Relaxed structures from a DFT study of the aqueous cleavage of the Si-O bond of SiF3-OSi(OH)3 (a cluster model of SiO2) by HF2⁻; 3 further explicit waters

They can include metastable forms and fragments. Learned potentials proposed many of the starting structures.

An intermediate (5 F, 10 H, 7 O and 2 Si atoms, charge -1, singlet), relaxed in B3LYP-D4 in a continuum of water:
24
pbc="F F F"
O 1.515 1.228 1.319
Si 0.885 1.658 -0.126
O 2.045 1.767 -1.285
O 0.275 3.154 0.178
O -0.262 0.61 -0.588
Si -0.539 -0.62 -1.794
F -1.636 -1.376 -0.758
F -1.74 0.237 -2.585
F -0.64 -1.938 -2.852
F 0.68 0.035 -2.803
F -1.493 -1.222 2.74
O 0.99 -1.449 1.688
O -2.217 0.564 1.304
O 0.88 -1.632 -0.939
H 1.438 0.274 1.553
H 1.842 1.196 -2.053
H -0.002 3.687 -0.582
H -1.819 -0.442 2.147
H 0.115 -1.478 2.138
H 1.565 -2.07 2.162
H -1.551 0.588 0.565
H -2.159 1.425 1.749
H 0.933 -2.552 -1.244
H 0.894 -1.644 0.066
